DFT results

| Compound | Symmetry | Functional | Density [g/cm³] | Energy above competing phases [meV/atom] | Cohesive energy [eV/atom] | States at Fermi level [per eV per atom] |
|---|---|---|---|---|---|---|
| tungsten aluminum carbide W5Al2C4 | R3m | r2SCAN | 12.86 | 96 | 7.13 | 0.26 |